Relaxed structures from a DFT study of these cases:
- MoO2Cl2 adsorbed on a full inhibitor layer of butylphosphonic acid (bound by BuPO3H2 → PC4H10O3* + H*; 2.8 per nm²) on wurtzite CoO(0001) with 5.7 bridging OH per nm² (a model of cobalt's native oxide)
- the reaction [C4H9O3P]H* + MoO2Cl2 → [C4H9O3P]MoOCl2(OH)* at a full inhibitor layer of butylphosphonic acid (bound by BuPO3H2 → PC4H10O3* + H*; 2.8 per nm²) on wurtzite CoO(0001) with 5.7 bridging OH per nm² (a model of cobalt's native oxide)
- the reaction O-H* + MoO2Cl2 → O-MoO2Cl* + HCl at a full inhibitor layer of butylphosphonic acid (bound by BuPO3H2 → PC4H10O3* + H*; 2.8 per nm²) on wurtzite CoO(0001) with 5.7 bridging OH per nm² (a model of cobalt's native oxide)
- the reaction MoO2Cl2 → MoO2Cl* + Cl* at a full inhibitor layer of butylphosphonic acid (bound by BuPO3H2 → PC4H10O3* + H*; 2.8 per nm²) on wurtzite CoO(0001) with 5.7 bridging OH per nm² (a model of cobalt's native oxide)
- MoO2Cl2 adsorbed on a full inhibitor layer of butylphosphonic acid (bound by BuPO3H2 → PC4H10O3* + H*; 2.8 per nm²), less one molecule per cell, on wurtzite CoO(0001) with 5.7 bridging OH per nm² (a model of cobalt's native oxide)
- the reaction MoO2Cl2 → MoO2Cl* + Cl* at a full inhibitor layer of butylphosphonic acid (bound by BuPO3H2 → PC4H10O3* + H*; 2.8 per nm²), less one molecule per cell, on wurtzite CoO(0001) with 5.7 bridging OH per nm² (a model of cobalt's native oxide)
- the reaction O-H* + MoO2Cl2 → O-MoO2Cl* + HCl at a full inhibitor layer of butylphosphonic acid (bound by BuPO3H2 → PC4H10O3* + H*; 2.8 per nm²), less one molecule per cell, on wurtzite CoO(0001) with 5.7 bridging OH per nm² (a model of cobalt's native oxide)
- the reaction [C4H9O3P]* + MoO2Cl2 → Cl* + [C4H9O3P]MoO2Cl* at a full inhibitor layer of butylphosphonic acid (bound by BuPO3H2 → PC4H10O3* + H*; 2.8 per nm²), less one molecule per cell, on wurtzite CoO(0001) with 5.7 bridging OH per nm² (a model of cobalt's native oxide)

They can include metastable forms and reference structures, such as a clean host or a free molecule. Learned potentials proposed many of the starting structures, and made any amorphous part.

A slab (C12Co48H49O65P3), relaxed in r2SCAN+rVV10 with the first 40 atoms held:
177
Lattice="12.7368 0 0 -6.3684 11.0304 0 0 0 27.5" pbc="T T F"
H 1.754 0.906 6
H 8.122 0.905 6.001
H 0.161 3.662 6
H 6.529 3.664 6.001
H -1.429 6.42 6.001
H 4.937 6.42 6
H -3.023 9.176 6.001
H 3.343 9.177 6.001
O 1.616 0.841 6.953
O 7.983 0.842 6.953
O 4.662 0.851 7.036
O 11.029 0.853 7.035
O 0.023 3.599 6.952
O 3.07 3.609 7.035
O 6.391 3.6 6.953
O 9.437 3.61 7.036
O -1.568 6.356 6.953
O 1.477 6.366 7.035
O 4.799 6.357 6.953
O 7.845 6.368 7.035
O -3.161 9.113 6.953
O -0.115 9.124 7.035
O 3.206 9.114 6.953
O 6.253 9.125 7.036
Co -0.131 1.685 7.573
Co 6.237 1.686 7.574
Co -1.722 4.443 7.574
Co 4.645 4.444 7.574
Co -3.314 7.199 7.574
Co 3.053 7.201 7.574
Co -4.906 9.958 7.574
Co 1.461 9.959 7.574
Co 3.227 1.888 7.74
Co 9.595 1.89 7.74
Co 1.635 4.645 7.739
Co 8.002 4.647 7.74
Co 0.044 7.403 7.741
Co 6.411 7.405 7.739
Co -1.549 10.16 7.74
Co 4.818 10.162 7.739
O -0.059 1.839 9.535
O 6.334 1.848 9.533
O 4.7 4.543 9.528
O -1.651 4.604 9.541
O -3.194 7.375 9.517
O 3.135 7.353 9.538
O 1.577 10.159 9.534
O -4.838 10.079 9.554
O 3.073 1.802 9.668
O 9.502 1.866 9.678
O 1.541 4.597 9.695
O 7.908 4.555 9.677
O 0.009 7.33 9.694
O 6.299 7.332 9.651
O -1.632 10.07 9.669
O 4.762 10.09 9.685
Co 4.73 0.926 10.186
Co -0.085 3.662 10.236
Co -1.644 6.431 10.216
Co 4.702 6.382 10.201
Co 7.94 6.443 10.19
Co 0.013 9.207 10.245
Co 3.128 9.183 10.222
Co 1.47 0.869 10.264
Co 7.905 0.946 10.278
Co 11.094 0.93 10.294
Co 3.133 3.651 10.311
Co 6.278 3.666 10.26
Co -3.259 9.176 10.261
Co 9.524 3.699 10.361
Co 1.607 6.433 10.375
Co 6.343 9.15 10.355
O 4.663 0.898 12.118
O 4.785 6.249 12.104
O 7.944 6.492 12.095
O 1.447 0.821 12.235
O 10.972 0.916 12.215
O 7.919 1.001 12.241
O -0.079 3.636 12.192
O 6.274 3.673 12.222
O -1.577 6.477 12.178
O -3.191 9.174 12.226
O 0.015 9.239 12.203
O 3.139 9.164 12.186
O 3.057 3.563 12.265
O 9.505 3.761 12.317
O 6.291 9.047 12.304
O 1.652 6.443 12.362
Co -0.125 1.796 12.839
Co 6.254 1.83 12.755
Co -1.611 4.646 12.835
Co -3.201 7.318 12.832
Co 0.033 7.398 12.799
Co -4.861 9.994 12.842
Co -1.605 10.119 12.806
Co 1.62 10.182 12.773
Co 3.057 1.728 12.866
Co 1.5 4.536 12.926
Co 4.662 4.505 12.89
Co 7.825 4.707 12.909
Co 3.33 7.343 12.862
Co 4.724 10.077 12.871
Co 9.478 1.94 13.1
Co 6.321 7.177 13.056
O 4.619 7.535 14.322
O 8.029 3.199 14.445
O 7.176 5.919 14.516
O 5.769 1.836 14.689
O 3.309 1.169 14.778
O -0.425 1.697 14.766
O 4.038 4.955 14.766
O -1.163 5.095 14.772
O -3.521 7.423 14.794
O -0.357 7.72 14.782
O -4.544 9.944 14.838
O 1.641 10.293 14.797
O 5.073 10.315 14.795
O -1.247 10.421 14.79
O 9.817 1.2 14.925
H 7.223 2.819 14.851
O 1.364 4.377 14.863
H 4.229 5.92 14.895
H 4.63 8.339 14.862
H 8.602 0.028 15.033
H -0.268 4.719 15.045
H 3.075 4.782 14.961
H -0.823 8.547 15.003
H -4.014 9.135 15.018
H -4.001 10.744 15.024
H 1.326 3.446 15.121
H 8.495 3.759 15.129
H -0.907 6.961 15.058
H 0.728 10.488 15.073
P 4.744 0.834 15.232
P 11.246 0.723 15.297
H -1.928 4.935 15.384
P 8.346 6.319 15.464
O 9.165 5.095 15.845
H 7.021 7.944 16.55
H 5.908 5.678 16.833
C 7.559 7.055 16.902
C 4.815 0.93 17.022
C 11.372 0.756 17.088
H 6.904 1.453 17.053
H -0.823 2.838 17.163
H 4.419 1.916 17.287
H 4.131 0.185 17.439
H 12.355 0.353 17.352
H 10.2 2.544 17.361
H 0.229 10.78 17.356
H 10.619 0.075 17.496
C 6.231 0.76 17.572
C 11.19 2.169 17.643
C 6.595 6.084 17.583
H 8.336 7.395 17.594
H 7.158 5.232 17.98
H 5.242 7.591 18.289
H 4.113 5.369 18.611
C 5.79 6.736 18.7
C 6.322 1.018 19.071
H 8.363 1.73 19.061
C 11.358 2.249 19.154
H -0.943 4.37 19.233
H 5.888 2 19.289
C 4.815 5.763 19.349
H 8.216 0 19.362
H -0.366 1.927 19.422
H 10.089 3.982 19.437
H 6.472 7.142 19.454
H 5.712 0.284 19.608
C 7.761 0.972 19.566
H 10.676 1.54 19.635
C -1.634 3.653 19.683
H 5.345 4.915 19.788
H 4.235 6.24 20.141
H 7.827 1.154 20.64
H -1.516 3.707 20.766

A slab (C12Cl2Co48H49MoO67P3), relaxed in r2SCAN+rVV10 with the first 40 atoms held:
182
Lattice="12.7368 0 0 -6.3684 11.0304 0 0 0 27.5" pbc="T T F"
H 1.754 0.906 6
H 8.122 0.905 6.001
H 0.161 3.662 6
H 6.529 3.664 6.001
H -1.429 6.42 6.001
H 4.937 6.42 6
H -3.023 9.176 6.001
H 3.343 9.177 6.001
O 1.616 0.841 6.953
O 7.983 0.842 6.953
O 4.662 0.851 7.036
O 11.029 0.853 7.035
O 0.023 3.599 6.952
O 3.07 3.609 7.035
O 6.391 3.6 6.953
O 9.437 3.61 7.036
O -1.568 6.356 6.953
O 1.477 6.366 7.035
O 4.799 6.357 6.953
O 7.845 6.368 7.035
O -3.161 9.113 6.953
O -0.115 9.124 7.035
O 3.206 9.114 6.953
O 6.253 9.125 7.036
Co -0.131 1.685 7.573
Co 6.237 1.686 7.574
Co -1.722 4.443 7.574
Co 4.645 4.444 7.574
Co -3.314 7.199 7.574
Co 3.053 7.201 7.574
Co -4.906 9.958 7.574
Co 1.461 9.959 7.574
Co 3.227 1.888 7.74
Co 9.595 1.89 7.74
Co 1.635 4.645 7.739
Co 8.002 4.647 7.74
Co 0.044 7.403 7.741
Co 6.411 7.405 7.739
Co -1.549 10.16 7.74
Co 4.818 10.162 7.739
O -0.026 1.849 9.527
O 6.344 1.849 9.532
O -1.626 4.606 9.535
O 4.745 4.564 9.547
O -3.242 7.377 9.514
O -4.835 10.13 9.544
O 1.56 10.115 9.538
O 3.091 7.334 9.553
O 3.137 1.813 9.675
O 9.503 1.845 9.672
O 1.568 4.579 9.689
O 7.901 4.574 9.674
O -0.019 7.304 9.679
O 6.271 7.355 9.671
O -1.624 10.067 9.674
O 4.687 10.083 9.669
Co 4.767 0.913 10.236
Co 7.898 0.906 10.245
Co 11.126 0.925 10.24
Co -0.06 3.667 10.249
Co -1.68 6.443 10.205
Co 4.664 6.398 10.223
Co 7.912 6.45 10.221
Co -3.269 9.187 10.234
Co 1.516 0.918 10.278
Co 6.306 3.648 10.292
Co 3.167 3.662 10.322
Co 9.531 3.702 10.288
Co 3.093 9.15 10.281
Co 0 9.162 10.277
Co 6.316 9.218 10.274
Co 1.557 6.407 10.395
O -1.733 6.506 12.144
O 7.862 6.465 12.142
O 4.79 0.88 12.171
O 7.955 0.893 12.203
O 11.1 0.918 12.162
O 1.577 0.952 12.242
O -0.053 3.638 12.198
O 9.486 3.714 12.241
O 4.669 6.35 12.177
O -0.007 9.107 12.215
O 3.148 9.101 12.247
O -3.247 9.179 12.189
O 6.269 9.233 12.237
O 3.148 3.619 12.272
O 6.398 3.61 12.269
O 1.476 6.347 12.365
Co 9.525 1.868 12.85
Co 4.784 4.54 12.838
Co -1.638 4.641 12.779
Co 6.243 7.367 12.752
Co -1.614 10.042 12.768
Co -4.836 10.124 12.791
Co 1.557 10.07 12.822
Co -0.044 1.834 12.886
Co 3.219 1.786 12.906
Co 6.379 1.778 12.892
Co 7.929 4.659 12.907
Co 3.102 7.271 12.901
Co -3.292 7.354 12.908
Co 4.69 10.139 12.915
Co 1.523 4.498 13.005
Co -0.166 7.267 13.009
O 6.267 7.116 14.689
O -3.978 7.597 14.74
O 3.613 1.231 14.798
O 6.177 1.314 14.835
O -0.291 1.539 14.797
O 9.907 1.901 14.752
O 1.864 4.106 14.843
O 4.659 4.37 14.801
O 7.941 5.197 14.799
Cl -1.119 5.339 14.813
O 0.354 8.002 14.772
O -4.633 10.145 14.786
O -1.406 10.124 14.752
O 1.847 10.395 14.781
O 4.474 10.591 14.825
O 3.523 7.365 14.858
H 7.85 0.23 15.033
H 3.785 4.021 15.047
H -4.249 9.255 14.998
H 2.83 10.414 14.956
H -3.982 10.835 15.016
H 4.45 7.134 15.081
H -0.177 8.77 15.065
P 7.636 6.645 15.232
P 4.916 0.536 15.288
P 11.067 1.038 15.274
H 5.363 4.047 15.461
H 2.911 6.98 15.531
H 0.572 7.419 15.531
H 6.604 2.641 15.948
H 7.261 4.037 15.937
H 0.922 1.902 16.045
H 2.448 1.876 16.069
O 6.544 3.522 16.363
O 1.618 6.297 16.498
O 1.686 2.134 16.619
Mo 1.56 4.551 16.579
H 6.867 8.795 16.665
H 0.603 9.612 16.743
C 7.518 6.742 17.011
H -1.735 8.72 17.023
C 4.79 0.55 17.078
C 11.052 1.104 17.059
H 8.929 1.376 17.212
H 4.534 1.582 17.342
H 11.336 2.127 17.323
O 0.094 4.158 17.322
H 6.696 6.076 17.292
H -2.466 10.982 17.311
H 11.844 0.441 17.425
H 4.525 8.661 17.368
H 3.077 10.727 17.37
H 8.428 6.328 17.451
C 7.253 8.186 17.49
C 9.694 0.725 17.653
H 6.823 0.789 17.743
C 0.098 9.692 17.709
H 4.715 6.954 17.779
H -0.579 7.631 17.782
H -4.534 8.635 17.791
C -0.999 8.638 17.827
C 5.991 0.099 17.916
Cl 3.407 4.217 17.915
C 4.817 7.972 18.165
H 0.874 9.487 18.453
C 6.239 8.266 18.631
H -1.53 8.731 18.779
H 5.705 0.233 18.964
H 4.099 8.073 18.981
H 6.277 9.273 19.06
C 9.646 0.86 19.173
H 8.964 2.914 19.218
H 10.714 2.752 19.37
H 6.526 7.578 19.434
H 8.703 0.433 19.53
H 10.444 0.252 19.613
C 9.76 2.302 19.652
H 9.676 2.365 20.737

A slab (C12Cl2Co48H49MoO67P3), relaxed in r2SCAN+rVV10 with the first 40 atoms held:
182
Lattice="12.7368 0 0 -6.3684 11.0304 0 0 0 27.5" pbc="T T F"
H 1.754 0.906 6
H 8.122 0.905 6.001
H 0.161 3.662 6
H 6.529 3.664 6.001
H -1.429 6.42 6.001
H 4.937 6.42 6
H -3.023 9.176 6.001
H 3.343 9.177 6.001
O 1.616 0.841 6.953
O 7.983 0.842 6.953
O 4.662 0.851 7.036
O 11.029 0.853 7.035
O 0.023 3.599 6.952
O 3.07 3.609 7.035
O 6.391 3.6 6.953
O 9.437 3.61 7.036
O -1.568 6.356 6.953
O 1.477 6.366 7.035
O 4.799 6.357 6.953
O 7.845 6.368 7.035
O -3.161 9.113 6.953
O -0.115 9.124 7.035
O 3.206 9.114 6.953
O 6.253 9.125 7.036
Co -0.131 1.685 7.573
Co 6.237 1.686 7.574
Co -1.722 4.443 7.574
Co 4.645 4.444 7.574
Co -3.314 7.199 7.574
Co 3.053 7.201 7.574
Co -4.906 9.958 7.574
Co 1.461 9.959 7.574
Co 3.227 1.888 7.74
Co 9.595 1.89 7.74
Co 1.635 4.645 7.739
Co 8.002 4.647 7.74
Co 0.044 7.403 7.741
Co 6.411 7.405 7.739
Co -1.549 10.16 7.74
Co 4.818 10.162 7.739
O -0.029 1.846 9.528
O 6.345 1.847 9.531
O -1.626 4.607 9.535
O 4.746 4.565 9.545
O -3.239 7.379 9.513
O -4.835 10.131 9.544
O 1.554 10.11 9.539
O 3.088 7.331 9.555
O 3.133 1.813 9.674
O 9.502 1.843 9.673
O 1.566 4.58 9.689
O 7.906 4.574 9.673
O -0.017 7.303 9.68
O 6.273 7.357 9.67
O -1.619 10.064 9.675
O 4.684 10.083 9.669
Co 4.764 0.911 10.232
Co 7.898 0.901 10.243
Co 11.124 0.924 10.246
Co -0.06 3.665 10.247
Co -1.678 6.445 10.209
Co 4.664 6.399 10.218
Co 7.915 6.451 10.215
Co -3.267 9.19 10.232
Co 1.514 0.919 10.282
Co 6.308 3.648 10.283
Co 3.167 3.662 10.318
Co 9.534 3.7 10.288
Co 3.09 9.148 10.281
Co 0 9.156 10.293
Co 6.315 9.221 10.273
Co 1.554 6.405 10.403
O -1.731 6.515 12.147
O 7.868 6.469 12.135
O 4.78 0.879 12.166
O 7.959 0.887 12.201
O 11.098 0.918 12.167
O 1.572 0.959 12.247
O -0.053 3.635 12.195
O 9.493 3.712 12.242
O 4.674 6.355 12.171
O -0.008 9.097 12.232
O 3.144 9.101 12.248
O -3.246 9.188 12.187
O 6.269 9.239 12.236
O 3.156 3.625 12.267
O 6.403 3.618 12.258
O 1.473 6.343 12.373
Co 6.248 7.372 12.743
Co 4.791 4.545 12.834
Co -1.633 4.646 12.769
Co -1.611 10.043 12.774
Co -4.836 10.13 12.793
Co 1.557 10.066 12.833
Co -0.05 1.836 12.896
Co 3.216 1.794 12.907
Co 6.377 1.782 12.864
Co 9.523 1.868 12.855
Co 7.934 4.663 12.898
Co 3.102 7.267 12.894
Co -3.291 7.364 12.902
Co 4.686 10.137 12.917
Co 1.525 4.491 13.006
Co -0.168 7.26 13.048
O 6.282 7.112 14.679
O -3.965 7.603 14.739
O 3.609 1.253 14.804
O 6.173 1.332 14.799
O -0.314 1.533 14.803
O 9.881 1.889 14.766
O 1.873 4.033 14.831
O 4.668 4.373 14.799
O 7.966 5.202 14.788
Cl -1.061 5.361 14.789
O 3.547 7.36 14.845
O 0.424 8.002 14.798
O -4.628 10.146 14.787
O -1.404 10.142 14.755
O 1.82 10.401 14.802
O 4.453 10.581 14.827
H 7.848 0.256 15.019
H 3.809 3.982 15.035
H -4.242 9.255 14.997
H 2.804 10.406 14.97
H -3.979 10.835 15.021
H 4.478 7.135 15.057
H -0.039 8.802 15.106
P 7.651 6.646 15.225
P 4.918 0.558 15.275
P 11.046 1.027 15.28
H 5.383 4.048 15.446
H 2.948 6.942 15.51
H 0.666 7.419 15.551
H 6.634 2.645 15.908
H 7.288 4.042 15.914
H 0.911 1.869 16.049
H 2.44 1.845 16.074
O 6.573 3.52 16.335
O 1.682 6.244 16.454
O 1.675 2.093 16.626
Mo 1.586 4.502 16.564
H 6.862 8.781 16.677
C 7.525 6.728 17.005
H -1.099 8.886 17.01
C 4.888 0.586 17.066
C 11.047 1.08 17.066
H 0.547 10.843 17.161
H 8.924 1.32 17.316
H 4.951 1.644 17.344
H 11.312 2.107 17.336
O 0.112 4.148 17.309
H 6.716 6.042 17.276
H 4.498 8.599 17.3
H 3.896 0.248 17.387
H 11.863 0.434 17.41
H 8.442 6.325 17.442
H 3.098 10.673 17.364
C 7.228 8.16 17.501
C 9.716 0.659 17.688
H 4.705 6.885 17.674
C -0.38 10.789 17.742
H -4.576 8.616 17.843
Cl 3.42 4.162 17.918
H 1.272 8.559 17.862
C -0.756 9.325 17.954
C 4.775 7.894 18.09
C 0.403 8.521 18.525
C 6.176 8.201 18.61
H -1.617 9.276 18.632
H 6.219 0.21 18.711
H 0.142 7.47 18.655
H 4.028 7.959 18.883
H 6.182 9.199 19.059
C 9.735 0.708 19.214
H 9.102 2.769 19.415
H 6.448 7.5 19.407
H 10.852 2.563 19.467
H 0.71 8.918 19.496
H 10.538 0.059 19.582
H 8.8 0.277 19.587
C 9.904 2.116 19.77
H 9.878 2.115 20.86

A slab (C12Cl2Co48H49MoO67P3), relaxed in r2SCAN+rVV10 with the first 40 atoms held:
182
Lattice="12.7368 0 0 -6.3684 11.0304 0 0 0 27.5" pbc="T T F"
H 1.754 0.906 6
H 8.122 0.905 6.001
H 0.161 3.662 6
H 6.529 3.664 6.001
H -1.429 6.42 6.001
H 4.937 6.42 6
H -3.023 9.176 6.001
H 3.343 9.177 6.001
O 1.616 0.841 6.953
O 7.983 0.842 6.953
O 4.662 0.851 7.036
O 11.029 0.853 7.035
O 0.023 3.599 6.952
O 3.07 3.609 7.035
O 6.391 3.6 6.953
O 9.437 3.61 7.036
O -1.568 6.356 6.953
O 1.477 6.366 7.035
O 4.799 6.357 6.953
O 7.845 6.368 7.035
O -3.161 9.113 6.953
O -0.115 9.124 7.035
O 3.206 9.114 6.953
O 6.253 9.125 7.036
Co -0.131 1.685 7.573
Co 6.237 1.686 7.574
Co -1.722 4.443 7.574
Co 4.645 4.444 7.574
Co -3.314 7.199 7.574
Co 3.053 7.201 7.574
Co -4.906 9.958 7.574
Co 1.461 9.959 7.574
Co 3.227 1.888 7.74
Co 9.595 1.89 7.74
Co 1.635 4.645 7.739
Co 8.002 4.647 7.74
Co 0.044 7.403 7.741
Co 6.411 7.405 7.739
Co -1.549 10.16 7.74
Co 4.818 10.162 7.739
O -0.031 1.823 9.53
O 6.329 1.863 9.53
O -1.646 4.583 9.54
O 4.71 4.606 9.545
O 3.127 7.347 9.549
O -3.234 7.351 9.533
O -4.797 10.094 9.543
O 1.559 10.133 9.542
O 3.099 1.802 9.668
O 9.473 1.863 9.667
O 1.568 4.567 9.678
O 7.895 4.575 9.676
O -0.059 7.324 9.675
O 6.268 7.324 9.666
O -1.619 10.052 9.673
O 4.731 10.103 9.674
Co 4.747 0.908 10.192
Co 11.088 0.956 10.247
Co -0.067 3.652 10.215
Co -1.681 6.406 10.243
Co 7.905 6.441 10.247
Co 3.114 9.175 10.233
Co 1.506 0.875 10.28
Co 7.885 0.929 10.269
Co 3.17 3.648 10.305
Co 6.271 3.681 10.272
Co 9.505 3.7 10.344
Co 1.552 6.423 10.291
Co 4.677 6.408 10.302
Co -3.243 9.156 10.273
Co 0.007 9.177 10.292
Co 6.348 9.179 10.261
O 4.69 0.847 12.118
O 7.909 0.956 12.224
O 10.991 0.998 12.168
O -0.001 3.62 12.161
O 6.245 3.691 12.224
O -1.652 6.4 12.203
O 1.481 6.376 12.241
O 7.853 6.478 12.171
O -3.155 9.129 12.242
O 0.059 9.151 12.248
O 3.203 9.157 12.204
O 6.33 9.164 12.199
O 1.507 0.825 12.253
O 3.164 3.554 12.254
O 9.461 3.761 12.284
O 4.709 6.396 12.271
Co 6.258 1.835 12.737
Co -0.071 1.792 12.815
Co -1.604 4.551 12.793
Co 3.101 7.331 12.837
Co -1.557 10.072 12.826
Co 1.645 10.147 12.796
Co 4.757 10.175 12.763
Co 3.127 1.73 12.903
Co 1.578 4.506 12.856
Co -3.256 7.28 12.855
Co -0.065 7.312 12.91
Co -4.799 10.003 12.854
Co 4.677 4.577 12.988
Co 7.79 4.674 12.981
Co 6.304 7.345 12.98
Co 9.463 1.933 13.067
O 8.057 3.046 14.385
O 5.285 10.491 14.645
O 5.801 1.821 14.672
O 1.917 4.524 14.744
O -1.038 4.557 14.7
O 7.292 5.67 14.72
O 2.593 7.27 14.703
O 3.372 1.072 14.77
O -0.417 1.896 14.752
H 7.276 2.659 14.835
O -3.411 7.207 14.848
O -0.708 7.683 14.796
O 5.929 8.029 14.802
O -4.477 9.871 14.847
O 1.694 10.315 14.799
O -1.14 10.394 14.789
O 9.878 1.211 14.901
H -0.687 3.669 14.927
O 4.467 4.827 14.925
H 5.722 8.988 14.945
H 8.663 0.036 15.044
H -1.61 7.345 14.995
H -0.743 8.632 15.028
H 8.605 3.557 15.051
H -4.009 9.044 15.074
H 0.787 10.511 15.092
H -3.907 10.651 15.053
P 4.813 0.796 15.243
H -1.888 4.679 15.239
P 11.327 0.834 15.269
H 5.312 5.097 15.318
P 8.543 6.038 15.544
H 5.537 7.506 15.535
O 9.424 4.803 15.711
Mo 2.76 5.814 15.692
H 1.694 3.126 16.072
C 11.454 0.753 17.048
C 4.914 0.892 17.026
O 1.759 5.942 17.044
H 7.008 1.405 17.068
H 7.338 7.375 17.122
Cl 4.587 6.617 17.157
C 8.101 6.596 17.19
H -0.25 0.477 17.285
H 4.534 1.882 17.297
Cl 1.804 2.64 17.276
H -1.069 2.891 17.262
H 0.329 10.719 17.303
H 4.436 10.974 17.397
H 4.219 0.163 17.454
H 10.031 2.312 17.507
C 6.334 0.691 17.558
H 6.769 4.95 17.597
H -3.735 7.051 17.616
C 11.083 2.082 17.711
H 8.426 4.685 18.12
C 7.631 5.434 18.068
C 6.43 0.881 19.067
H 8.476 1.573 19.105
C 11.339 2.074 19.212
H 6.017 1.86 19.333
H 1.945 10.857 19.294
H -0.339 1.858 19.386
H -1.197 4.219 19.414
H 6.507 6.68 19.408
C 7.244 5.874 19.473
H 5.807 0.133 19.567
C 7.866 0.788 19.559
H 10.776 1.257 19.675
H 9.909 3.622 19.726
H 5.753 4.351 19.825
C -1.766 3.4 19.861
H 8.124 6.292 19.975
H 7.377 3.892 20.348
C 6.67 4.724 20.288
H 7.932 0.902 20.642
H -1.562 3.395 20.932
H 6.428 5.031 21.306

A slab (C12ClCo48H48MoO67P3), relaxed in r2SCAN+rVV10 with the first 40 atoms held:
180
Lattice="12.7368 0 0 -6.3684 11.0304 0 0 0 27.5" pbc="T T F"
H 1.754 0.906 6
H 8.122 0.905 6.001
H 0.161 3.662 6
H 6.529 3.664 6.001
H -1.429 6.42 6.001
H 4.937 6.42 6
H -3.023 9.176 6.001
H 3.343 9.177 6.001
O 1.616 0.841 6.953
O 7.983 0.842 6.953
O 4.662 0.851 7.036
O 11.029 0.853 7.035
O 0.023 3.599 6.952
O 3.07 3.609 7.035
O 6.391 3.6 6.953
O 9.437 3.61 7.036
O -1.568 6.356 6.953
O 1.477 6.366 7.035
O 4.799 6.357 6.953
O 7.845 6.368 7.035
O -3.161 9.113 6.953
O -0.115 9.124 7.035
O 3.206 9.114 6.953
O 6.253 9.125 7.036
Co -0.131 1.685 7.573
Co 6.237 1.686 7.574
Co -1.722 4.443 7.574
Co 4.645 4.444 7.574
Co -3.314 7.199 7.574
Co 3.053 7.201 7.574
Co -4.906 9.958 7.574
Co 1.461 9.959 7.574
Co 3.227 1.888 7.74
Co 9.595 1.89 7.74
Co 1.635 4.645 7.739
Co 8.002 4.647 7.74
Co 0.044 7.403 7.741
Co 6.411 7.405 7.739
Co -1.549 10.16 7.74
Co 4.818 10.162 7.739
O -0.03 1.815 9.527
O 6.33 1.859 9.533
O -1.653 4.584 9.539
O 4.718 4.609 9.543
O -3.234 7.349 9.533
O 3.133 7.349 9.549
O -4.797 10.087 9.542
O 1.564 10.129 9.546
O 3.101 1.793 9.665
O 9.476 1.862 9.668
O 1.569 4.573 9.677
O 7.9 4.57 9.676
O -0.06 7.328 9.675
O 6.264 7.317 9.667
O -1.617 10.051 9.674
O 4.727 10.099 9.677
Co 4.749 0.906 10.199
Co 11.088 0.951 10.249
Co -0.07 3.649 10.193
Co -1.679 6.405 10.242
Co 7.903 6.437 10.244
Co 1.508 0.868 10.277
Co 7.888 0.926 10.271
Co 3.176 3.644 10.285
Co 6.275 3.68 10.271
Co 1.556 6.432 10.289
Co 4.672 6.407 10.318
Co -3.24 9.155 10.27
Co 0.009 9.179 10.297
Co 3.116 9.17 10.251
Co 6.346 9.173 10.258
Co 9.505 3.696 10.354
O 4.687 0.846 12.126
O -0.008 3.615 12.137
O 1.51 0.816 12.248
O 7.916 0.961 12.229
O 10.992 0.993 12.17
O 3.175 3.542 12.229
O 6.256 3.691 12.224
O -1.643 6.398 12.201
O 1.49 6.401 12.237
O 7.85 6.472 12.168
O -3.15 9.126 12.24
O 3.199 9.148 12.228
O 6.329 9.159 12.195
O 9.465 3.756 12.295
O 4.687 6.387 12.288
O 0.057 9.16 12.255
Co 6.261 1.834 12.733
Co -0.064 1.791 12.803
Co -1.597 4.549 12.794
Co 1.576 4.514 12.782
Co -3.254 7.273 12.838
Co -4.798 9.994 12.846
Co -1.56 10.074 12.839
Co 1.644 10.151 12.804
Co 4.758 10.17 12.765
Co 3.12 1.731 12.908
Co -0.062 7.319 12.912
Co 3.095 7.335 12.916
Co 4.676 4.557 12.986
Co 7.795 4.673 12.992
Co 6.295 7.333 12.968
Co 9.472 1.929 13.078
O 8.056 3.048 14.401
O 1.949 4.551 14.636
O 5.287 10.494 14.648
O 5.777 1.836 14.664
O -0.389 1.895 14.736
O -1.022 4.576 14.697
O 7.307 5.674 14.732
O 3.346 1.08 14.783
H 7.263 2.674 14.842
O -3.387 7.199 14.831
O 2.588 7.243 14.788
O -0.701 7.69 14.801
O 5.886 8.019 14.775
O -4.467 9.846 14.837
O 1.692 10.346 14.806
O -1.156 10.41 14.811
O 9.901 1.231 14.923
H -0.627 3.711 14.934
O 4.498 4.752 14.94
H 5.701 8.98 14.929
H -1.609 7.358 14.988
H -0.73 8.637 15.04
H -3.9 10.628 15.04
H 8.67 0.06 15.051
H 8.602 3.556 15.069
H -3.987 9.02 15.05
H 0.788 10.552 15.1
P 4.792 0.815 15.244
H -1.865 4.679 15.247
P 11.354 0.844 15.266
H 5.333 5.049 15.338
P 8.562 6.044 15.548
H 5.518 7.498 15.526
O 9.435 4.805 15.734
Mo 2.802 5.718 15.681
C 11.533 0.777 17.045
C 4.888 0.95 17.028
H 6.953 1.569 17.015
O 1.872 5.655 17.091
Cl 4.647 6.616 17.14
H 7.355 7.415 17.087
C 8.14 6.659 17.179
H -0.207 0.376 17.255
H 4.454 1.924 17.279
H -0.658 2.855 17.257
H 0.362 10.886 17.345
H 10.804 0.059 17.434
H 10.36 2.552 17.43
H 4.245 0.185 17.475
C 6.322 0.852 17.553
H -3.7 7.16 17.561
C 11.351 2.157 17.684
H 6.859 5.008 17.714
C 7.718 5.542 18.134
H 8.535 4.818 18.216
C 6.433 1.132 19.048
H 8.439 1.94 18.989
C -1.214 2.134 19.198
H 8.377 0.204 19.305
H 5.96 2.096 19.264
H -0.206 1.779 19.438
H -0.745 4.24 19.397
H 6.564 6.823 19.412
C 7.882 1.156 19.51
C 7.35 6.068 19.515
H 5.869 0.377 19.605
H 10.828 1.408 19.633
H 10.284 3.861 19.618
C -1.438 3.507 19.816
H 5.971 4.489 20.042
H 8.219 6.574 19.95
C 6.873 4.959 20.442
H 7.961 1.349 20.581
H 7.635 4.184 20.553
H -1.296 3.489 20.898
H 6.635 5.339 21.437
